PBEsol ΔSCF on r2SCAN+rVV10 geometries gives a Cl atom (bonded to Cl, and to Ga of the surface) of intact adsorbed Cl2 on pristine In0.5Ga0.5As (110) facet (θ = 0.69 nm⁻²) (remark: not checked against measurements; the alloy is an ordered stand-in; at best metastable, as a reacted form is lower; less sure, as electrons probably drifted into a level that the hole pulls down) a Cl 2p3/2 binding energy shift relative to Cl bonded to Cl in gas-phase Cl2 of -4.16 eV. LC-ωPBE-D3(BJ)/SMD//B3LYP-D4 with no outer waters and a literature proton hydration energy predicts that the aqueous equilibrium [Cd(C6H6O7)(H2O)3] + 2 H2O ⇌ [Cd(C6H5O7)(H2O)5]⁻ + H⁺ (ligand, in any protonation state: citrate) (remark: the same calculation in ωB97M-V/SMD missed its lab check; the method's mean absolute error on like measurements is 4.1 log units) has an acid dissociation constant (pKa) at 25 °C of 10.7. r2SCAN+rVV10 predicts that the etch step (*Si)2(*SiCl)SiCl + Cl(g) → (*Si)2SiCl2 + *SiCl• (Cl• breaking the Si-Si dimer bond; biaxially strained by -2%) on Si(100)-(2×1), with one Cl on each dimer atom (1.14 nm² cell) (remark: this method missed its lab check on barriers; a barrierless path may exist; semilocal DFT tends to lower or remove radicals' barriers; the saddle may be that of another motion) has an energy barrier for the back reaction of 1.13 eV. r2SCAN+rVV10 gives a Mo atom (in Cl4MoO; bonded to O and 4 Cl, and to N and 2 Ta of the surface) of reacted MoOCl4 (split into Cl4Mo (on N and Ta) and O (on Ta)) on uncovered, distorted (100) face of TaN in its cubic phase (θ = 0.65 nm⁻²) (remark: the thin slab distorts; the surface is metastable, as it has a lower form; other products may be lower) a molybdenum–oxygen bond length of 2.13 angstrom, a shortest Mo–Cl bond of 2.38 angstrom, a distance from Mo to its farthest bonded Cl neighbor of 2.53 angstrom, an adsorbate–substrate bond distance d(Mo–N) of 2.19 angstrom, a minimum Mo–Ta bond distance to the substrate of 2.73 angstrom and a d_max(Mo–Ta) to the surface of 2.74 angstrom. PBEsol on r2SCAN+rVV10 geometries predicts that an M-phase (P21/c) ZrO2 (001) film with 6 layers of metal ions and vacuum on both sides (In-doped on Zr sites in a 2×1 cell, 2 In and 1 O vacancy per 54 Å² cell, bare, dopants in the outermost cation layer) (remark: not checked against measurements) has an In incorporation energy per In (bixbyite In2O3 in, monoclinic ZrO2 out) of 0.142 eV per In and a ΔE_vac(doped) − ΔE_vac(undoped) with ΔE_vac taken as dopant-side face minus far face of -0.48 eV. ωB97M-V/C-PCM//B3LYP-D4 predicts that the cleavage of the Si–O bond by H3PO4 in water for the Si(OH)2F-OSi(OH)3 cluster model of SiO2 (1 further explicit water, 1 mol/L etchant, associative path other than the lowest one found) (remark: this method missed its lab check) has a Gibbs energy of activation at 25 °C taken as the largest increase from the reactants or any preceding minimum of 57.9 kJ mol⁻¹. RPBE on r2SCAN geometries predicts that Y substituting for vanadium (Y_V) in VN (P-6m2) (remark: not checked against measurements; a structure wasn't relaxed in its final electronic state) has a dissolution energy of Y with elemental bulk Y and V as reference states of 3.52 eV. HSE06 on r2SCAN+rVV10 geometries predicts that layered hexagonal (held flat) AlN with Zr on 6.25% of the cation sites and compensating vacancies on 2.08% of the cation sites (clamped to the wurtzite phase's (0001) plane at +1% biaxial strain, one quasi-random Al44Zr3N48 cell) (remark: not checked against measurements) has a relative energy (wurtzite film = 0) of 257.8 meV per formula unit. PBEsol predicts that VP2 (C2/m) (relaxed using the r2SCAN functional, b the shortest axis and a the longest) has a ρ·λ (constant-MFP model, with ρ taken as 3/Tr σ) of 85.0 ×10⁻¹⁶ Ω m². ωB97M-V/SMD//B3LYP-D4 gives the aqueous cleavage of the Hf-O bond of Hf(OH)3-OZr(OH)3 (a cluster model of doped or mixed HfO2) by HCl (3 further explicit waters, etchant at 1 mol/L, its parts already together, a path on which the metal first binds the new group) (remark: this method missed its lab check; includes the metal's uptake of water; the metal may hold too few waters; forms with a further bridge, which can be much lower, were left out) an electronic energy of TS2 (Hf-O bond cleavage) relative to the separated reactants of -145.1 kJ mol⁻¹. DD-RSH-CAM predicts that Mn in an interstitial position (Mn_i) in ordered AlSb0.125As0.875 (F-43m) (atomically ordered alloy) (remark: a lower state may be missing; a less sure level; may be too deep; less sure for a partly filled d or f shell; this method missed its lab check) has an ε(2+/+) − E_v of 1.41 eV and an E_c − ε(2+/+) of 0.37 eV. rev-vdW-DF2 gives an ordered monolayer of the amine C8H19N (R-NH2 → RNH2*, R = octyl) on clean β-Ga2O3(010) (molecular coverage 1.46 nm⁻², 1 per periodic cell) a number of gauche torsions along the tails, N_g of 0 per cell, a mean count of surface attachment bonds of 1 per molecule and a N(molecule)–Ga(surface) bond length of 2.03 angstrom. rev-vdW-DF2//r2SCAN+rVV10 predicts that the reaction Ag(PMe3)* + Cl* → Ag vacancy + AgCl(PMe3)(g) at a top Ag atom (originally bonded to 4 Cl) on AgCl(100) surface (A = 1.81 nm² per surface cell) (remark: not checked against measurements; the whole slab distorted, so it may not be the real surface) has an energy required for desorption of the etch product of 1.75 eV. HSE06 ΔSCF on r2SCAN+rVV10 geometries predicts that a Si atom (in a molecule with no bond to the surface; bonded to N and 3 C) of intact adsorbed SiMe3(NEt2) on amorphous Al2O3 bearing 7.2 OH groups per square nanometer (θ = 0.90 nm⁻²) (remark: its lab check passed, but had no case like this; one small patch, and a learned potential made the glass; the surface is metastable, as it has a lower form) has a Si 2p3/2 binding energy (referenced to the vacuum level of the adsorbate-free surface, calibrated to one measured line) of 105.71 eV. LDA predicts that rutile TiO2 codoped with 1 Sc_Ti and 1 Sb_Ti per 16 f.u. (lowest arrangement found, stress-free, space group Fmmm, the ideal rutile cell's axes a ≤ b) (remark: the same calculation in r2SCAN+rVV10 missed its lab check; functionals disagree on whether it's polar; undoped rutile TiO2 comes out much too soft) has an ω_soft (E ∥ a) of 41 cm⁻¹, a soft-mode frequency (E ∥ b) of 41 cm⁻¹, a wavenumber of the soft transverse optical phonon polarised along c of 20 cm⁻¹, an a-axis soft-mode contribution normalized to the a-axis ionic dielectric constant of 0.46, a relative weight of the soft mode in the phonon part of the permittivity (E ∥ b) of 0.46 and a soft-mode fraction of the ionic dielectric tensor component ε_ion,cc of 0.93. ωB97M-V//r2SCAN+rVV10 gives the reaction H2(g) + Cl* → H* + HCl(g) (exchange with a surface group; the molecule's H atom bonds to the surface group's Cl atom, and the rest of the molecule stays on the surface) at a surface In atom on InAs (110) surface, otherwise clean (As-H at a neighbouring site, 1.57 nm² periodic surface cell) (remark: not checked against measurements) an adsorption energy of the reactant before it reacts (negative values mean binding) of -0.14 eV, an E_rxn (separated products vs. separated reactants) of 1.22 eV, an energy change from separated reactants to products still adsorbed on the surface of 1.04 eV and a desorption energy of the gaseous product of 0.18 eV. PBEsol predicts that yttrium and vanadium co-doped tetragonal-phase HfO2 (P42/nmc), at 6.25% and 6.25% of cation sites, respectively (zero external stress, random alloy modelled by one Hf28Y2V2O64 SQS) (remark: the same calculation in r2SCAN+rVV10 missed its lab check; the tetragonal cell is distorted, and is tetragonal only on average; linear only in small fields) has an ε_r^S (static, mean) of 41.4, a lowest principal clamped static permittivity ε^S of 22.6, an intermediate principal value of the clamped static dielectric tensor of 44.5 and a highest principal component of the static clamped-strain permittivity of 57.2. LAK on r2SCAN geometries predicts that a Zn atom (with a share of the trapped electrons; neighbours O at 1.97, 2.01 and 2.49 Å; nearest metal Ga at 2.58 Å; 1.67 Å from the defect) at an O vacancy with one H 2.2 Å away (charge -1; as H on metal; the missing O was bonded to 2 Ga and 1 Zn; the metals nearest to the vacant site are Ga at 1.6 Å, Zn at 1.7 Å, Ga at 2.7 Å, Zn at 3.1 Å and Zn at 3.2 Å) in amorphous In-Ga-Zn oxide (In:Ga:Zn = 1:1:2) (remark: such values missed their lab check; a learned potential made the glass; metals trap two of the electrons, and in HSE06 such forms are almost never as stable as charge +1; includes a lasting rearrangement of the glass; the sign means little, as η is near 1) has a ⁶⁷Zn NQCC (C_Q) of 29.7 MHz and a quadrupolar asymmetry of 0.92. RPBE predicts that Cu3Sn (Pmmn) (D0a, b < c < a, (001)[010] shear, other stress components relaxed) has a τ_true at shear strain γ = 1.4% of 0.62 GPa, a τ_true at shear strain γ = 3.5% of 1.52 GPa, a τ_true at shear strain γ = 7% of 2.89 GPa, a τ_true at shear strain γ = 10.5% of 3.95 GPa, a τ_true at shear strain γ = 12.2% of 4.22 GPa and a τ_true at shear strain γ = 14% of 4.07 GPa. HSE06 on r2SCAN+rVV10 geometries gives Hf0.5Zr0.5O2 (polar orthorhombic, No. 29) doped with Si and Ce on 3.12% and 3.12% of the cation sites respectively (0 GPa, one Hf15Zr15SiCeO64 quasirandom supercell, spatially uniform +P to −P switching, tetragonal pathway) (remark: the tetragonal structure is distorted) a calculated VBM–CBM gap (at the transition state) of 3.98 eV. DD-PBE0 on HSE06 geometries gives B on Ga's site next to In on Ga's site in wurtzite GaN (P63mc) (charge +1, spin 1/2, about C1 symmetry, nucleus: Ga with 4 N at 1.91 to 1.93 Å, 1.93 Å from the atom with the most spin) a C_Q(⁶⁹Ga) of 12.0 MHz and a Voronoi spin population of the atom of -0.004 electrons. LAK on r2SCAN geometries gives a Zn atom (bonded to 4 O; 3.90 Å from the defect) at an O vacancy (charge +2; the missing O was bonded to 4 Zn; nearest metals Zn at 2.1 Å, Zn at 2.6 Å, Zn at 2.7 Å, Zn at 2.8 Å and Zn at 3.4 Å) in amorphous Ga-Zn-O with Ga:Zn = 1:5 (remark: such values missed their lab check; a learned potential made the glass; the sign means little, as η is near 1) a ⁶⁷Zn NQCC (C_Q) of -23.8 MHz. RPBE//rev-vdW-DF2 gives the decomposition of RhCl(CO)2* to Rh(CO)2* + Cl* over Al/Rh-terminated RhAl(110) in the presence of coadsorbed CH3CH(CH2)CH3 (3.0 nm⁻²) (lateral cell area: 1.01 nm²) (remark: the top lies below the separated reactants or products) an activation energy from the adsorbed reactant of -0.05 eV and an E_a,app (from the gas-phase reactant) of -0.88 eV. HSE06 ΔSCF on r2SCAN geometries gives the F-Si pair (FO–SiGe) in α-quartz GeO2 (P3_121) (charge +1, atom: Si with 1 F at 1.59 Å and 3 O at 1.62 Å, part of the defect) (remark: such values missed their lab check; the frozen core may make Si's shifts 10 to 20% too large) a Si 2p XPS chemical shift vs. Si on the Ge site (q = 0) of 0.79 eV.